BaCd3Pb2Sr2Te8 (C2/m) was studied in DFT-PBEsol (remark: doubtful: the cell and its end members may not have kept one structure), where its enthalpy of mixing ΔH_mix from the P2/m end members SrBa2PbTe4 and SrCd2PbTe4 equals 43.87 meV atom⁻¹.